pre-reactive complex for the protonolysis reaction Ga(C₂H₅)₃ + PH₃ → Ga(C₂H₅)₂(PH₂) + C₂H₆ in the gas phase, in the singlet electronic state
functional: ωB97X-D3(BJ)
molar entropy at 298 K and 1 bar referenced to the isolated reactants: -145.8 J/(mol K)
net Hirshfeld charge on the first reactant moiety: -0.23 e

product complex of the gas-phase abstraction Co(tmeda)Cl2 + OH → Co(CH3N(CH3)CH2CHN(CH3)CH3)Cl2 + H2O, triplet; tmeda: tetramethylethylenediamine
functional: ωB97X-D3(BJ)
remark: spin-contaminated
molar entropy at 298 K and 1 bar referenced to the isolated reactants: -117.5 J/(mol K)
cobalt–oxygen interatomic distance for the additional bond joining the reactants: 2.22 Å
Co–O Mayer BO (additional inter-reactant bond): 0.29
net Hirshfeld charge on the first reactant moiety: 0.06 e
fragment spin population of reactant 1: 1.96